Simulation summary

At the transition-state theory on optB88-vdW//r²SCAN+rVV10 (no better than guessing on published processes) level, the initial uptake of SiH3(NSi2H6) with no inhibitor on bare TiN(100) versus amorphous Si3N4 with 4.3 NH2 and 4.3 NH per nm² (precursor at 10 Pa) (remark: r2SCAN+rVV10 missed its lab check on sticking probabilities; first steps on ideal surfaces, not a film's selectivity; one patch of a glass that a learned potential made; the limits are for a further step that takes 1 s or no time; the slab has a lower form; this approach missed its lab check on selectivity; uptake on Si3N4 may be too low; uptake on TiN(100) may be too high) shows a lower limit of log10 of the uptake rate on TiN(100) over that on Si3N4 (250 °C) of 6.5, a lower limit of log10 of the uptake rate on TiN(100) over that on Si3N4 (350 °C) of 5.2, a upper limit of log10 of the uptake rate on TiN(100) over that on Si3N4 (250 °C) of 7.8 and a upper limit of log10 of the uptake rate on TiN(100) over that on Si3N4 (350 °C) of 7.4.